r²SCAN gives orthorhombic Zn2InPN4 in Pmn21 a hydrostatic piezoelectric coefficient dh of 0.5 pC/N, a lowest principal piezoelectric d coefficient (E ∥ polar axis) of -2.45 pC/N, a largest shear piezoelectric strain constant of 6.6 pC/N and a maximum thickness-shear electromechanical coupling coefficient k² of 3.9 %.